Simulation summary

| compound | symmetry | experiment | method | result |
|---|---|---|---|---|
| Fe4Ni | Fmmm, No. 69 | Fe0.8Ni0.2 (alloy): saturation moment per atom = 2.22 μB | r²SCAN | maximum local magnetic moment 2.84 μ_B; μ_0M 2.31 T; abs((N_↑ − N_↓)/(N_↑ + N_↓)) at E_F 66 %; energetic preference for ferromagnetism over the lowest-lying alternative ordering 36 meV per magnetic atom |
| FeTi3S6 | P-31c, No. 163 | FeTi3S6 (phase not stated): saturation moment per atom = 0.21 μB (saturation moment, per intercalated metal atom) | r²SCAN | maximum local magnetic moment 3.38 μ_B; μ_0M 0.00 T; abs((N_↑ − N_↓)/(N_↑ + N_↓)) at E_F 0.00 %; energetic preference for ferromagnetism over the lowest-lying alternative ordering -14 meV per magnetic atom |
| LiNbO3-type FeInO3 | - | - | r²SCAN+U | maximum local magnetic moment 3.93 μ_B; μ_0M 0.00 T; energetic preference for ferromagnetism over the lowest-lying alternative ordering -162 meV per magnetic atom |
| Co2Sc2O3Se2 | Immm, No. 71 | - | r²SCAN+U | maximum local magnetic moment 2.41 μ_B; μ_0M 0.00 T; energetic preference for ferromagnetism over the lowest-lying alternative ordering -53 meV per magnetic atom |